{"compound": "reaction Ru(EtCp)(dmpd)* + O* → Ru(CH3C(CH2)CC(CH2)CH3)(EtCp)* + OH* on Ru(10-11)", "system": "dmpd: 2,4-dimethylpentadienyl", "method": "rev-vdW-DF2", "remark": "this method missed its lab check", "activation barrier from the separately adsorbed reactants [eV]": 1.72}
{"compound": "reaction of adsorbed NbBr5 with adsorbed Si to form adsorbed NbBr4 and adsorbed SiBr on the Si-terminated (10-12) facet of NbSi2", "method": "rev-vdW-DF2", "remark": "this method missed its lab check; further bonds break past the saddle", "activation barrier from the separately adsorbed reactants [eV]": 0.44}
{"compound": "reaction W(N(CH3)2)* + H* → W* + HN(CH3)2* on Si-terminated tetragonal WSi2(112)", "method": "r2SCAN+rVV10//rev-vdW-DF2", "remark": "the same calculation in rev-vdW-DF2 missed its lab check; only an estimate, as no saddle converged", "activation barrier from the separately adsorbed reactants [eV]": 1.98}
{"compound": "reaction Ir(MeCp)(cod)* + O* → Ir(MeCp)* + cyclo[CH(O)CH2CH2CHCHCH2CH2CH]* on Ir(211)", "system": "cod: 1,5-cyclooctadiene", "method": "rev-vdW-DF2", "remark": "this method missed its lab check; a much lower path may exist", "activation barrier from the separately adsorbed reactants [eV]": 3.11}